| crystal | symmetry | system | experiment | method | remark | vacuum work function [eV] |
|---|---|---|---|---|---|---|
| (10-10) rhombohedral Ru3PtGa4 surface | No. 166 | thickness t = 6.1 Å | - | r2SCAN+D3(BJ) | - | 4.6 |
| (10-10) hexagonal Mn2Ge surface | No. 189 | thickness t = 5.6 Å | - | PBEsol | - | 4.3 |
| (100) monoclinic Mg4NiO5 surface | No. 12 | thickness t = 4.3 Å | - | vdW-DF2 | - | 4.6 |
| (001) orthorhombic TiIrGe surface | No. 62 | thickness t = 11.0 Å | - | HSE06 | - | 4.4 |
| (10-10) hexagonal HfIrIn surface | No. 189 | thickness t = 8.8 Å | - | r²SCAN | - | 4.2 |
| (100) tetragonal Sc2Cu2In surface | No. 127 | thickness t = 7.1 Å | - | PBEsol | - | 3.6 |
| (010) orthorhombic ScZrGe4 surface | No. 38 | thickness t = 5.7 Å | - | r²SCAN | - | 4.3 |
| (001) monoclinic Nb10Mo surface | No. 12 | thickness t = 12.3 Å | - | PBEsol | - | 3.9 |
| SrPtAs | - | slab cut parallel to the (11-20) plane, around 11 Å in thickness, indices relative to the ordered structure's axes, outermost Sr exchanged for Ba | - | PBEsol | - | 3.3 |
| (10-10) hexagonal WNi3 surface | No. 194 | thickness t = 8.7 Å | - | vdW-DF-cx | - | 4.7 |
| ScCoGe | - | slab cut parallel to the (10-10) plane, around 11 Å in thickness, indices relative to the ordered structure's axes, outermost Sc exchanged for Hf | - | HSE06 | doubtful | 4.1 |
| (100) orthorhombic RhCu5 surface | No. 65 | thickness t = 5.5 Å | - | HISS | - | 4.7 |
| (110) cubic MoCoGa surface | No. 216 | thickness t = 9.8 Å | - | PBEsol | - | 4.5 |
| MnPtAl | P63/mmc | (11-20) surface, 8.6 Å film | - | PBEsol | - | 4.9 |
| (10-10) trigonal Zr3C2N surface | No. 164 | thickness t = 5.7 Å | - | PBEsol | - | 4.0 |
| (100) tetragonal RhAu4 surface | No. 87 | thickness t = 9.5 Å | - | PBEsol | - | 5.3 |
| W2PtPd3 | - | slab cut parallel to the (110) plane, around 9 Å in thickness, indices relative to the ordered structure's axes, outermost Pd exchanged for Ni | - | PBEsol | - | 5.1 |
| MnS2 | - | neutral V_Mn center in a sheet, calculated in a cell of 36 atoms | - | LDA | - | 6.3 |
| YHfSb | P4/nmm | (001) surface, 8.1 Å film | - | PBEsol | - | 2.3 |
| (110) cubic ZrCuGa surface | No. 216 | thickness t = 6.3 Å | - | r2SCAN+rVV10 | - | 4.1 |
| YAuAgIn | - | (110) film, about 10 Å thick, with Pd for the outermost Ag | - | r²SCAN | - | 3.6 |
| LaNi2Zn5 | - | slab cut parallel to the (010) plane, around 7 Å in thickness, indices relative to the ordered structure's axes, outermost Zn exchanged for Mg | - | HSE06 | - | 3.2 |
| (010) monoclinic In4Bi surface | No. 12 | thickness t = 9.4 Å | - | PBEsol+D3(BJ) | - | 4.0 |
| Rh3Ni4 | - | slab cut parallel to the (001) plane, parent-cubic {100} orientation, with a thickness of about 12 Å | - | PBEsol | - | 5.3 |
| Sc2HfGa | - | slab cut parallel to the (110) plane, around 9 Å in thickness, indices relative to the ordered structure's axes, outermost Ga exchanged for Al | - | r²SCAN | - | 3.8 |
| (10-10) rhombohedral AuIn2Sn2Sb surface | No. 166 | thickness t = 9.2 Å | - | HSE06 | - | 4.3 |
| (10-11) rhombohedral PtAg surface | No. 166 | thickness t = 9.6 Å | - | r²SCAN | - | 4.7 |
| BaCaAs2 | P-6m2 | (11-20) surface, 14.2 Å film | - | r2SCAN+rVV10 | - | 2.7 |
| (010) orthorhombic Ni2Si surface | No. 59 | thickness t = 9.4 Å | Ni2Si (Pnma): work function = 4.9 eV | HSE06 | - | 5.0 |
| (11-20) rhombohedral LaYBi2 surface | No. 166 | thickness t = 9.1 Å | - | PBEsol | - | 3.7 |
| (110) tetragonal Fe3PtNi2 surface | No. 123 | thickness t = 3.6 Å | - | r²SCAN | - | 4.7 |
| (111) L12 Mn3Sb surface | No. 221 | thickness t = 6.5 Å | - | PBEsol | - | 4.3 |